First-principles data

According to r2SCAN, Cd2 Hg1 Mg3 S8 Zn2 in C2 has a mean distance from Hg to its 4 nearest neighbours of 2.565 Å and a mean distance from Mg to its 4 nearest neighbours of 2.447 Å.
At the r²SCAN+D3(BJ) level, the (001) face of Cu2 Hf1 S1 Se2 in C2/m (film thickness 6.6 Å) (remark: doubtful: it includes the strain energy of another functional's geometry) shows a surface energy of 0.58 J/m2.
At the MS-B86bl level, a neutral zirconium-on-nickel antisite (5-fold site) in Ni3 Pt1 Si4 Zr2 in P-4m2 (supercell size: 40 atoms, reference: pure elements) (remark: doubtful: it includes the strain energy of another functional's geometry) shows a defect formation energy of 4.96 eV.
According to HSE06, Al16 Hf1 Ir2 Ti3 in I4mm has an energy of formation of -0.55 eV/atom.
According to TM, As1 Fr1 Li2 in Pmmn (remark: doubtful) has a hole mass (harmonic mean over directions) of 0.369 m_e.
According to r²SCAN+SOC, Sc4PtAu2Zn in R-3m has a calculated band gap of 0.00 eV.
According to PBEsol, the (11-20) face of As2 In5 N2 P1 in R3m (film thickness 3.9 Å) has an electron affinity of 3.91 eV.
At the HSE06 level, the (001) face of Fe4 Ni1 Pd4 in I4/mmm (film thickness 7.2 Å) (remark: doubtful: it includes the strain energy of another functional's geometry) shows a surface energy of 1.58 J/m2.